Computed values

Formula; Symmetry; Theory; Remark; Total magnetic moment per atom [μ_B/atom]
CsLuO2; P21/m; r²SCAN+rVV10; -; 0.00
Se2Zr; P63/mmc; optB86b-vdW; -; 0.00
Co3Sc2Si5; C2/c; DFT-r2SCAN; the magnetic order is undecided; 0.00
CaCl2O4Ti2; I4/mmm; rev-vdW-DF2; -; 0.00
ClGd3O4; R-3m; DFT-r2SCAN; the magnetic order is undecided; 0.88
Ti2Cd2O; P-3m1; DFT-r2SCAN; -; 0.00
AlF6Sc; R-3; r²SCAN+rVV10; -; 0.00
SeSiTa; P4/nmm; DFT-r2SCAN; -; 0.00